DFT results

## Au3CuAg2 (C2/m)
DFT-PBEsol results
remark: without LO-TO splitting
highest phonon wavenumber at q = 0 (without LO–TO splitting): 179 1/cm